First-principles data

Task: estimate the r²SCAN+rVV10 result for CsAuSiS3 in C2/m.
Answer: nearest neighbours (Si–S) 2.10 Å, nearest neighbours (Au–S) 2.30 Å and nearest neighbours (Cs–S) 3.61 Å

Task: estimate the r²SCAN+rVV10 result for NbMo2Se2S4 in R3m.
Answer: nearest neighbours (Mo–S) 2.43 Å and nearest neighbours (Nb–Se) 2.56 Å

Q: What does r²SCAN+rVV10 give for SrEuAuBi in F-43m?
A: The nearest neighbours (Eu–Bi) is 3.39 Å and the nearest neighbours (Sr–Au) is 3.39 Å.

Task: estimate the r²SCAN+rVV10 result for C34H30N4S2 in P-1.
Answer: nearest neighbours (C–H) 1.08 Å, nearest neighbours (C–N) 1.16 Å, nearest neighbours (C–C) 1.37 Å and nearest neighbours (C–S) 1.69 Å

Q: What does r2SCAN meta-GGA give for LaOs2Si2 in I4/mmm?
A: The nearest neighbours (Os–Si) is 2.39 Å and the nearest neighbours (La–Os) is 3.28 Å.

Task: estimate the r2SCAN meta-GGA result for Nb6FeNi in Pm-3.
Answer: nearest neighbours (Nb–Nb) 2.53 Å, nearest neighbours (Nb–Fe) 2.84 Å and nearest neighbours (Nb–Ni) 2.85 Å

Q: What does r²SCAN+rVV10 give for CsSnBrCl2 in I4/mcm?
A: The nearest neighbours (Sn–Cl) is 2.78 Å, the nearest neighbours (Sn–Br) is 2.93 Å and the nearest neighbours (Cs–Cl) is 3.59 Å.

Task: estimate the r2SCAN meta-GGA result for Eu2Cu5Al5 in Pmmm.
Answer: nearest neighbours (Cu–Cu) 2.54 Å, nearest neighbours (Cu–Al) 2.55 Å and nearest neighbours (Eu–Cu) 3.04 Å

Task: estimate the r2SCAN meta-GGA result for CrFe2PtN in P4/mmm.
Answer: nearest neighbours (Fe–N) 1.94 Å, nearest neighbours (Cr–N) 1.97 Å and nearest neighbours (Cr–Pt) 2.74 Å

Task: estimate the r2SCAN meta-GGA result for Sc4CTe2S in P2/m.
Answer: nearest neighbours (Sc–C) 2.32 Å, nearest neighbours (Sc–S) 2.60 Å and nearest neighbours (Sc–Te) 2.86 Å

Task: estimate the r2SCAN meta-GGA result for Ca4MgZn5 in P4/mmm.
Answer: nearest neighbours (Zn–Zn) 2.83 Å, nearest neighbours (Mg–Zn) 2.90 Å and nearest neighbours (Ca–Zn) 3.14 Å

Q: What does r²SCAN+U give for Rb2InNpBr6 in P21/c?
A: The nearest neighbours (Np–Br) is 2.90 Å, the nearest neighbours (In–Br) is 3.23 Å and the nearest neighbours (Rb–Br) is 3.44 Å.

Task: estimate the r²SCAN+rVV10 result for CsAg2TaS4 in Ama2.
Answer: nearest neighbours (Ta–S) 2.27 Å, nearest neighbours (Ag–S) 2.50 Å and nearest neighbours (Cs–S) 3.52 Å

Task: estimate the r²SCAN+U result for Zn2NiAsO6 in C2/c.
Answer: nearest neighbours (As–O) 1.77 Å, nearest neighbours (Ni–O) 1.88 Å and nearest neighbours (Zn–O) 1.92 Å

Q: What does r²SCAN+rVV10 give for LiTl(IO3)4 in P-1?
A: The nearest neighbours (I–O) is 1.80 Å, the nearest neighbours (Li–O) is 2.09 Å and the nearest neighbours (Tl–O) is 2.21 Å.

Q: What does r²SCAN+U+rVV10 give for Cr(BF4)Cl in C2/m?
A: The nearest neighbours (B–F) is 1.37 Å, the nearest neighbours (Cr–F) is 2.02 Å and the nearest neighbours (Cr–Cl) is 2.33 Å.

Q: What does r2SCAN meta-GGA give for La3GeSi in Pmmn?
A: The nearest neighbours (Ge–Si) is 2.55 Å and the nearest neighbours (La–Si) is 3.09 Å.

Task: estimate the r²SCAN+rVV10 result for TaSeBr in C2/m.
Answer: nearest neighbours (Ta–Se) 2.57 Å and nearest neighbours (Ta–Br) 2.70 Å

Task: estimate the r2SCAN meta-GGA result for Ta4Rh3 in P6/mmm.
Answer: nearest neighbours (Ta–Ta) 2.45 Å, nearest neighbours (Rh–Rh) 2.57 Å and nearest neighbours (Ta–Rh) 2.86 Å

Task: estimate the r2SCAN meta-GGA result for Cu12Al3Si in P4/mmm.
Answer: nearest neighbours (Cu–Cu) 2.53 Å, nearest neighbours (Cu–Si) 2.53 Å and nearest neighbours (Cu–Al) 2.57 Å

Q: What does r2SCAN meta-GGA give for CuAg4Ga4 in I4/mmm?
A: The nearest neighbours (Cu–Ag) is 2.81 Å and the nearest neighbours (Ag–Ga) is 2.82 Å.

Q: What does r2SCAN meta-GGA give for ZnAlPS in R3m?
A: The nearest neighbours (Al–S) is 2.31 Å and the nearest neighbours (Zn–P) is 2.33 Å.

Task: estimate the r2SCAN meta-GGA result for TiNb in Pmma.
Answer: nearest neighbours (Nb–Nb) 2.76 Å and nearest neighbours (Ti–Nb) 2.76 Å

Task: estimate the r²SCAN+U result for BaYCuCoO5 in P4mm.
Answer: nearest neighbours (Co–O) 1.78 Å, nearest neighbours (Cu–O) 1.94 Å, nearest neighbours (Y–O) 2.36 Å and nearest neighbours (Ba–O) 2.76 Å

Q: What does r2SCAN meta-GGA give for Ni3Ga2Al in P-3m1?
A: The nearest neighbours (Ni–Ga) is 2.47 Å and the nearest neighbours (Ni–Al) is 2.49 Å.

Q: What does r2SCAN meta-GGA give for Ba2Mn5Ge4 in C2/m?
A: The nearest neighbours (Mn–Ge) is 2.49 Å, the nearest neighbours (Mn–Mn) is 2.63 Å and the nearest neighbours (Ba–Ge) is 3.38 Å.

Q: What does r2SCAN meta-GGA give for Pd5InSn in P4/mmm?
A: The nearest neighbours (Pd–Sn) is 2.66 Å, the nearest neighbours (Pd–In) is 2.82 Å and the nearest neighbours (Pd–Pd) is 2.82 Å.

Task: estimate the r2SCAN meta-GGA result for SrAg2RuF8 in P2/m.
Answer: nearest neighbours (Ru–F) 1.89 Å, nearest neighbours (Ag–F) 2.36 Å and nearest neighbours (Sr–F) 2.44 Å

Task: estimate the r2SCAN meta-GGA result for Y2Cu2Ag in P4/mbm.
Answer: nearest neighbours (Cu–Cu) 2.47 Å, nearest neighbours (Y–Cu) 2.83 Å and nearest neighbours (Cu–Ag) 2.96 Å

Q: What does r2SCAN meta-GGA give for Sc2IrAg in Fm-3m?
A: The nearest neighbours (Sc–Ag) is 2.86 Å and the nearest neighbours (Sc–Ir) is 2.86 Å.

Q: What does r2SCAN meta-GGA give for AgCu2F5 in Cmcm?
A: The nearest neighbours (Cu–F) is 1.89 Å and the nearest neighbours (Ag–F) is 2.36 Å.

Task: estimate the r2SCAN meta-GGA result for TmBe13 in Fm-3c.
Answer: nearest neighbours (Be–Be) 2.13 Å and nearest neighbours (Tm–Be) 2.98 Å